DFT results

According to r2SCAN ΔSCF on r2SCAN+rVV10 geometries, a surface Al atom (bonded to 3 N, and to C of the adsorbate; 0.2 Å above the adsorbate-free surface's top heavy atom) beside reacted SiMe3(NHSiMe3) (split into C5H16NSi2 (on Al and N) and CH3 (on Al)) on bare AlN(10-10) (coverage 0.59 per nm²) (remark: its lab check passed, but had no case like this; other products may be lower) has an Al 2p3/2 core-level shift with respect to the substrate line of 0.34 eV, an initial-state contribution to the Al 2p3/2 core-level shift relative to the substrate peak of 0.20 eV and a ΔBE_final(Al 2p3/2) vs. substrate peak of 0.14 eV.